DFT results

Formula & Space group & Case & Method & Remark & Isotropic hyperfine coupling constant of ¹⁷⁷Hf [MHz] & Dipolar ¹⁷⁷Hf hyperfine coupling constant T (A∥ = a$_{iso}$ + 2T) [MHz] \\
\hline
monoclinic HfO$_2$ & P2$_1$/c & Al-Al pair (AlHf–AlHf), charge -1, spin 1/2, about C1 symmetry, nucleus: Hf with 7 O at 2.02 to 2.32 Å, 2.18 Å from the atom with the most spin & PBEsol on HSE06 geometries & this charge is never the stable one; the isotropic part lacks core polarization & 0.42 & 1.39 \\